First-principles data

CsZnTiOF5 (space group Imma, no. 74) (temperature: 600, doping: 21) was studied in r2SCAN's bands with HSE06's correction to the gap (with spin-orbit coupling), where its calculated signed energy gap Eg including SOC (negative for overlapping bands) equals 4.95 eV.